Relaxed structures from a DFT study of As on Al's site at the As core of the 30° Shockley partial in AlAs (F-43m)

They can include metastable forms and reference structures, such as a clean host or a free molecule. Learned potentials proposed many of the starting structures, and made any amorphous part.

The defect in the dipole's cell (Al287As289, charge +1, net moment 1 μB), relaxed in r2SCAN:
576
Lattice="21.4726 -19.6914 0.9582 20.3661 19.6914 -0.876 0 0 16.0645" pbc="T T T"
As 12.512 9.42 -0.377
Al 14.85 10.23 -0.256
Al 28.769 10.239 -0.313
As 17.219 6.141 -0.198
As 24.187 6.133 -0.17
Al 19.544 6.95 -0.166
Al 26.495 6.952 -0.224
As 19.513 9.407 -0.186
As 26.466 9.406 -0.234
Al 21.834 10.221 -0.182
As 14.874 12.697 -0.236
As 21.832 12.679 -0.152
Al 17.209 13.509 -0.161
Al 24.145 13.494 -0.182
As 21.949 2.854 -0.077
Al 17.274 3.686 -0.104
Al 24.255 3.677 -0.104
As 17.271 15.971 -0.078
As 24.161 15.951 -0.112
Al 19.605 16.805 -0.055
Al 22.071 0.399 0.046
As 19.764 -0.418 0.068
Al 15.23 0.422 0.081
As 17.593 -3.69 0.217
Al 19.904 -2.873 0.179
Al 26.904 -2.868 0.236
As 12.971 -0.422 0.193
Al 13.007 -2.901 0.313
As 31.691 -3.605 0.38
Al 10.744 -6.301 0.47
Al 31.668 -6.092 0.475
As 10.775 -3.888 0.482
As 8.402 -7.012 0.591
Al 6.092 -2.914 0.696
Al 34.046 -2.822 0.817
As 6.119 -0.446 0.81
Al 3.885 0.437 0.925
As 41.261 -0.421 1.041
Al 38.96 0.412 1.104
As 4.149 2.886 1.146
As 34.2 -0.374 1.198
Al 6.474 3.707 1.159
As 6.622 6.163 1.327
Al 34.542 3.759 1.47
As 34.586 6.203 1.506
Al 8.959 6.974 1.479
As 32.238 3.021 1.636
Al 11.344 10.263 1.607
As 11.388 2.863 1.719
As 13.716 6.149 1.708
Al 29.954 7.01 1.66
As 29.94 9.454 1.675
As 9.568 -0.606 1.769
Al 27.719 3.688 1.844
As 20.711 6.133 1.85
As 27.664 6.146 1.775
Al 23.027 6.949 1.839
Al 16.052 6.958 1.797
As 16.024 9.418 1.766
As 22.994 9.405 1.823
Al 18.353 10.23 1.819
Al 25.307 10.22 1.783
As 18.364 12.691 1.849
As 25.298 12.675 1.81
As 30.082 -0.433 1.942
As 18.467 2.86 1.912
As 25.422 2.858 1.906
Al 13.76 3.701 1.863
Al 20.783 3.677 1.918
Al 20.688 13.51 1.866
As 20.737 15.97 1.946
Al 23.058 16.803 1.925
Al 25.56 0.403 2.025
Al 21.064 -15.986 2.149
As 16.312 -0.416 2.13
As 23.258 -0.424 2.056
Al 11.747 0.414 2.14
Al 18.616 0.407 2.077
As 18.748 -16.818 2.191
As 21.138 -13.527 2.232
Al 23.461 -12.707 2.235
As 21.082 -3.693 2.192
Al 16.441 -2.872 2.227
Al 23.397 -2.878 2.193
Al 16.53 -12.686 2.3
As 16.532 -10.233 2.33
As 23.488 -10.247 2.273
Al 18.846 -9.42 2.282
Al 25.814 -9.431 2.313
As 18.824 -6.964 2.273
As 25.809 -6.97 2.295
Al 21.14 -6.149 2.253
As 14.143 -3.707 2.324
As 28.096 -3.692 2.28
Al 30.417 -2.84 2.316
Al 32.212 0.669 2.298
As 30.482 -10.249 2.446
Al 14.183 -6.165 2.357
Al 28.136 -6.151 2.366
Al 9.557 -3.011 2.407
Al 11.895 -9.448 2.464
As 11.881 -7.001 2.499
As 32.839 -6.948 2.514
Al 7.24 -6.206 2.611
Al 35.183 -6.161 2.721
As 7.248 -3.755 2.66
Al 7.442 0.408 2.693
As 35.239 -3.698 2.804
Al 37.593 -2.887 2.897
As 2.835 -0.423 2.955
Al 0.542 0.418 3.011
As 37.812 -0.431 3.095
As 7.627 2.831 3.114
Al 35.517 0.379 3.188
As 35.662 2.858 3.432
As 10.18 6.181 3.503
Al 33.433 7.003 3.535
As 12.516 9.421 3.642
As 10.067 3.626 3.696
Al 31.141 3.827 3.68
As 31.105 6.258 3.663
Al 12.547 6.945 3.696
Al 28.781 10.245 3.699
As 28.891 2.859 3.835
As 17.22 6.134 3.82
As 24.196 6.136 3.845
Al 26.504 6.96 3.787
As 19.518 9.411 3.829
As 26.473 9.416 3.78
Al 14.854 10.236 3.764
Al 21.839 10.229 3.834
As 14.87 12.702 3.783
Al 24.165 13.512 3.834
As 14.969 2.856 3.879
As 21.956 2.857 3.935
Al 17.295 3.675 3.904
Al 24.261 3.679 3.908
Al 19.544 6.951 3.851
As 21.848 12.691 3.863
Al 17.205 13.511 3.86
As 17.258 15.972 3.948
As 24.22 15.977 3.904
Al 28.994 0.384 3.988
Al 19.59 16.803 3.967
As 19.805 -0.419 4.077
As 26.695 -0.424 4.064
Al 15.089 0.404 4.106
Al 22.103 0.403 4.056
As 22.206 -16.812 4.152
Al 17.599 -15.99 4.216
Al 24.534 -15.983 4.155
As 24.62 -13.524 4.245
As 17.611 -3.696 4.23
As 24.575 -3.698 4.222
Al 19.917 -2.874 4.193
As 12.758 -0.441 4.238
As 17.668 -13.527 4.291
Al 19.984 -12.704 4.251
Al 26.952 -12.706 4.302
As 20.001 -10.243 4.286
As 26.99 -10.242 4.334
Al 22.321 -9.426 4.28
As 15.356 -6.974 4.347
As 22.306 -6.967 4.269
Al 17.664 -6.151 4.284
Al 24.629 -6.155 4.291
Al 12.962 -2.891 4.319
Al 26.895 -2.872 4.255
As 13.071 -10.25 4.439
Al 15.377 -9.426 4.35
Al 29.324 -9.425 4.443
As 29.343 -6.948 4.397
As 31.705 -3.593 4.386
Al 10.689 -6.146 4.492
Al 31.673 -6.085 4.488
As 10.645 -3.657 4.508
As 8.396 -6.995 4.606
Al 6.178 -2.897 4.716
Al 34.083 -2.857 4.817
As 6.438 -0.431 4.806
Al 4.095 0.41 4.926
Al 32.284 0.668 4.896
As 41.212 -0.424 5.077
Al 38.921 0.415 5.143
As 34.423 -0.445 5.233
As 4.253 2.868 5.187
Al 6.601 3.67 5.223
As 6.664 6.134 5.343
Al 34.57 3.765 5.463
As 34.596 6.208 5.523
Al 9.004 6.923 5.544
Al 11.348 10.262 5.626
As 32.286 2.998 5.657
As 13.714 6.108 5.737
Al 29.951 7.015 5.688
As 29.939 9.457 5.697
Al 27.717 3.689 5.826
As 27.662 6.147 5.789
Al 16.04 6.947 5.813
As 16.025 9.41 5.78
As 22.995 9.406 5.838
Al 18.354 10.226 5.834
Al 25.308 10.218 5.798
As 25.297 12.672 5.831
As 11.612 2.712 5.875
As 18.479 2.863 5.931
As 25.42 2.858 5.921
Al 13.848 3.639 5.913
Al 20.791 3.678 5.933
As 20.715 6.135 5.864
Al 23.029 6.95 5.851
As 18.369 12.687 5.862
Al 20.693 13.51 5.878
Al 23.067 16.809 5.926
As 30.29 -0.364 5.987
As 20.747 15.97 5.953
As 16.334 -0.423 6.083
As 23.249 -0.423 6.088
Al 18.63 0.409 6.06
Al 25.547 0.403 6.058
As 18.741 -16.815 6.21
Al 21.059 -15.983 6.171
As 21.08 -3.691 6.215
Al 16.442 -2.878 6.227
Al 23.395 -2.877 6.213
As 21.137 -13.523 6.25
Al 16.536 -12.681 6.314
Al 23.46 -12.699 6.255
As 23.49 -10.239 6.289
Al 18.847 -9.417 6.301
Al 25.818 -9.424 6.333
As 18.823 -6.961 6.295
As 25.819 -6.961 6.311
Al 21.139 -6.148 6.273
As 14.146 -3.721 6.304
As 28.124 -3.671 6.289
Al 30.448 -2.8 6.32
As 16.534 -10.229 6.351
Al 11.895 -9.452 6.446
As 11.884 -7.008 6.445
Al 14.188 -6.174 6.357
Al 28.149 -6.137 6.38
Al 11.75 0.355 6.375
As 30.5 -10.286 6.468
As 32.837 -6.948 6.53
Al 7.239 -6.215 6.638
Al 9.548 -3.007 6.645
Al 35.181 -6.166 6.748
As 7.24 -3.769 6.717
As 35.23 -3.701 6.841
Al 37.583 -2.882 6.925
As 2.869 -0.415 6.902
Al 7.4 0.441 6.94
Al 0.572 0.421 6.983
As 37.776 -0.422 7.155
As 7.823 2.863 7.239
As 9.574 -0.604 7.272
Al 35.491 0.448 7.253
As 35.669 2.9 7.456
Al 33.43 7.013 7.545
Al 10.235 3.577 7.65
As 10.188 6.065 7.581
Al 31.122 3.761 7.662
As 31.118 6.208 7.673
Al 12.516 6.936 7.707
As 12.517 9.413 7.654
Al 28.769 10.236 7.716
As 28.86 2.888 7.847
As 17.23 6.144 7.837
Al 26.496 6.951 7.802
As 19.519 9.414 7.846
As 26.466 9.405 7.797
Al 14.853 10.225 7.778
Al 21.839 10.227 7.85
As 14.879 12.69 7.798
Al 24.152 13.502 7.85
Al 29.055 0.445 7.946
As 15.052 2.853 7.933
Al 17.343 3.691 7.944
Al 24.258 3.679 7.922
As 24.188 6.134 7.862
Al 19.55 6.957 7.866
As 21.838 12.685 7.881
Al 17.212 13.506 7.872
As 24.176 15.961 7.922
As 21.952 2.857 7.956
As 17.276 15.967 7.956
Al 19.611 16.804 7.979
As 19.767 -0.415 8.101
As 26.758 -0.413 8.063
Al 15.271 0.406 8.118
Al 22.074 0.402 8.077
As 22.225 -16.811 8.159
Al 17.615 -15.979 8.239
Al 24.558 -15.986 8.16
As 17.593 -3.689 8.25
As 24.588 -3.689 8.236
Al 19.903 -2.87 8.211
As 13.045 -0.512 8.249
As 17.673 -13.519 8.309
As 24.631 -13.526 8.252
Al 19.988 -12.698 8.268
Al 26.969 -12.723 8.312
As 26.997 -10.254 8.345
As 20.005 -10.239 8.303
Al 22.325 -9.422 8.296
As 22.312 -6.963 8.284
Al 17.652 -6.146 8.302
Al 24.636 -6.149 8.304
Al 26.911 -2.867 8.262
Al 15.366 -9.421 8.368
As 15.34 -6.967 8.37
As 29.341 -6.958 8.41
As 31.687 -3.603 8.406
Al 13.036 -2.959 8.352
As 13.05 -10.227 8.456
Al 29.331 -9.439 8.456
Al 10.746 -6.312 8.501
Al 31.669 -6.095 8.506
As 10.785 -3.903 8.514
As 8.403 -7.015 8.623
Al 6.109 -2.897 8.733
Al 34.045 -2.856 8.841
As 6.162 -0.423 8.858
Al 3.92 0.445 8.966
As 41.279 -0.424 9.079
Al 38.984 0.414 9.142
As 34.254 -0.398 9.221
As 4.25 2.888 9.206
Al 6.62 3.681 9.247
As 6.659 6.142 9.375
Al 34.574 3.771 9.492
As 34.589 6.211 9.536
Al 9.007 6.921 9.555
Al 11.347 10.255 9.637
As 32.256 3.044 9.692
As 13.711 6.133 9.745
Al 29.951 7.013 9.687
As 29.939 9.455 9.707
As 9.604 -0.62 9.8
As 11.457 2.809 9.75
As 27.661 6.15 9.806
Al 16.043 6.951 9.827
As 16.024 9.413 9.799
Al 25.308 10.221 9.813
As 25.3 12.676 9.842
As 25.417 2.86 9.937
Al 13.78 3.673 9.857
Al 27.709 3.695 9.863
As 20.713 6.136 9.883
Al 23.027 6.952 9.869
As 22.995 9.408 9.855
Al 18.353 10.227 9.852
As 18.366 12.688 9.883
Al 20.69 13.508 9.899
As 30.12 -0.424 10.033
Al 25.561 0.406 10.049
As 18.492 2.86 9.971
Al 20.798 3.68 9.962
As 20.742 15.969 9.979
Al 23.062 16.804 9.955
As 23.26 -0.42 10.087
Al 11.796 0.393 10.128
Al 18.628 0.407 10.117
Al 32.263 0.674 10.14
As 18.761 -16.816 10.223
Al 21.077 -15.983 10.181
As 21.082 -3.689 10.225
Al 23.398 -2.875 10.224
As 16.33 -0.42 10.18
As 21.144 -13.524 10.263
Al 16.534 -12.68 10.33
Al 23.468 -12.705 10.266
As 23.491 -10.244 10.303
Al 18.846 -9.415 10.313
Al 25.819 -9.431 10.343
As 18.823 -6.959 10.306
As 25.814 -6.968 10.325
Al 21.139 -6.145 10.284
As 28.105 -3.687 10.309
Al 16.448 -2.876 10.268
As 16.531 -10.228 10.364
Al 14.187 -6.177 10.4
Al 28.142 -6.152 10.394
As 14.154 -3.725 10.379
Al 9.568 -3.019 10.436
Al 30.434 -2.859 10.359
As 30.498 -10.288 10.487
Al 11.895 -9.45 10.496
As 11.882 -7.005 10.534
As 32.839 -6.954 10.544
Al 7.241 -6.206 10.641
As 7.255 -3.756 10.694
Al 35.184 -6.173 10.753
As 35.24 -3.707 10.835
Al 7.502 0.414 10.754
Al 37.596 -2.896 10.928
As 2.844 -0.422 10.982
Al 0.552 0.42 11.045
As 37.818 -0.437 11.126
Al 35.542 0.403 11.206
As 7.82 2.827 11.261
As 35.676 2.871 11.461
As 10.181 6.072 11.605
Al 33.436 7.005 11.567
Al 10.188 3.587 11.668
Al 31.107 3.845 11.709
As 31.103 6.267 11.694
Al 12.511 6.935 11.725
As 12.513 9.412 11.672
Al 28.779 10.247 11.73
Al 26.499 6.964 11.818
As 26.472 9.418 11.812
Al 14.848 10.229 11.794
As 14.868 12.697 11.818
As 14.948 2.856 11.912
As 28.867 2.877 11.869
Al 17.281 3.675 11.944
Al 24.258 3.682 11.942
As 17.214 6.132 11.853
As 24.193 6.138 11.876
Al 19.54 6.948 11.883
As 19.516 9.408 11.862
Al 21.837 10.226 11.866
As 21.847 12.687 11.896
Al 17.203 13.506 11.891
Al 24.164 13.508 11.865
As 24.217 15.973 11.935
Al 28.961 0.413 12.033
As 21.957 2.858 11.979
As 17.257 15.967 11.981
Al 19.589 16.8 11.996
As 19.805 -0.42 12.118
As 26.684 -0.425 12.093
Al 15.089 0.408 12.144
Al 22.1 0.404 12.088
As 22.222 -16.81 12.18
Al 17.614 -15.983 12.243
Al 24.556 -15.983 12.177
Al 19.919 -2.875 12.23
As 17.67 -13.522 12.321
As 24.625 -13.523 12.274
Al 19.985 -12.698 12.278
Al 26.959 -12.709 12.329
As 20 -10.239 12.316
Al 22.321 -9.422 12.307
As 22.306 -6.964 12.298
Al 17.665 -6.151 12.321
Al 24.63 -6.153 12.319
As 17.613 -3.696 12.272
As 24.577 -3.695 12.252
Al 26.897 -2.875 12.285
As 12.751 -0.429 12.268
As 26.993 -10.244 12.361
Al 15.378 -9.426 12.388
As 15.357 -6.975 12.393
As 29.341 -6.954 12.426
As 31.701 -3.612 12.426
Al 12.959 -2.883 12.359
As 13.07 -10.249 12.474
Al 29.328 -9.432 12.467
Al 10.69 -6.147 12.525
Al 31.673 -6.105 12.522
As 10.646 -3.658 12.544
As 8.396 -6.993 12.637
Al 6.174 -2.901 12.745
Al 34.071 -2.879 12.84
As 6.431 -0.434 12.831
Al 4.089 0.412 12.955
As 41.203 -0.426 13.102
Al 32.234 0.674 13.111
As 34.376 -0.437 13.21
Al 38.914 0.416 13.176
As 4.252 2.871 13.215
Al 6.598 3.681 13.252
As 6.653 6.145 13.38
Al 34.583 3.765 13.494
As 34.592 6.207 13.556
Al 8.993 6.942 13.562
As 32.274 3.023 13.674
Al 29.945 7.024 13.722
As 29.937 9.464 13.728
Al 11.345 10.261 13.653
As 11.384 2.794 13.793
As 13.694 6.12 13.766
As 27.656 6.156 13.821
Al 16.031 6.943 13.844
As 16.018 9.406 13.813
Al 25.305 10.215 13.831
Al 13.733 3.655 13.884
Al 27.7 3.702 13.869
As 20.71 6.132 13.897
Al 23.026 6.947 13.885
As 22.992 9.402 13.871
Al 18.349 10.222 13.866
As 18.365 12.683 13.895
As 25.293 12.668 13.863
Al 20.688 13.505 13.91
As 30.233 -0.386 14.021
As 18.458 2.861 13.971
As 25.411 2.86 13.954
Al 20.777 3.676 13.972
As 20.74 15.966 13.984
Al 23.059 16.804 13.955
As 16.321 -0.417 14.127
As 23.237 -0.427 14.117
Al 18.622 0.408 14.098
Al 25.526 0.405 14.087
As 18.735 -16.815 14.238
Al 21.051 -15.98 14.187
As 21.081 -3.695 14.249
Al 23.395 -2.88 14.245
As 21.133 -13.521 14.277
Al 16.536 -12.684 14.348
Al 23.455 -12.694 14.277
As 23.487 -10.235 14.316
Al 18.848 -9.42 14.334
As 18.824 -6.964 14.329
As 25.816 -6.957 14.339
Al 21.14 -6.151 14.305
As 28.117 -3.67 14.323
Al 16.438 -2.873 14.265
Al 11.653 0.395 14.343
As 16.534 -10.233 14.386
Al 25.814 -9.419 14.356
Al 14.184 -6.16 14.398
Al 28.145 -6.137 14.408
As 14.137 -3.7 14.351
Al 30.449 -2.831 14.368
As 30.492 -10.273 14.501
Al 11.895 -9.449 14.481
As 11.883 -7.003 14.481
As 32.837 -6.951 14.565
Al 7.236 -6.221 14.669
As 7.231 -3.776 14.746
Al 9.534 -3.009 14.674
Al 35.178 -6.158 14.777
As 35.222 -3.689 14.874
As 2.85 -0.42 14.922
Al 37.577 -2.881 14.954
Al 0.556 0.418 15.009
Al 7.356 0.436 14.972
As 37.735 -0.417 15.171
As 9.532 -0.602 15.302
Al 35.438 0.449 15.303
As 7.742 2.864 15.289
As 35.655 2.899 15.493
As 10.164 6.106 15.61
Al 33.428 7.01 15.585
Al 10.106 3.637 15.686
Al 31.106 3.768 15.715
As 31.113 6.214 15.698
Al 12.505 6.947 15.74
As 14.939 2.865 15.935
As 28.847 2.888 15.874
Al 29.007 0.444 15.993
As 26.721 -0.417 16.083
As 22.192 -16.813 16.177
Al 24.51 -15.977 16.161
Al 17.606 -15.984 16.27
As 17.669 -13.524 16.342
As 24.614 -13.519 16.276
Al 19.985 -12.703 16.299
Al 26.945 -12.701 16.332
As 20.005 -10.244 16.335
Al 22.324 -9.426 16.328
As 22.312 -6.967 16.317
Al 24.634 -6.152 16.337
Al 17.653 -6.148 16.335
As 24.584 -3.693 16.268
As 26.986 -10.237 16.372
Al 15.366 -9.422 16.401
As 15.34 -6.966 16.401
As 29.336 -6.942 16.441
As 13.05 -10.229 16.489
Al 29.317 -9.415 16.477
